First-principles data

Within r2SCAN meta-GGA, Al on Y's site next to Hf on Y's site in cubic Y2O3 in Ia-3 (charge +1, C1 symmetry) (remark: the structure may be metastable in r2SCAN) is found to have a mean separation of the defect's aluminum atom from 3 neighbouring oxygen atoms of 1.830 angstrom and a net μ_spin of 0 μB.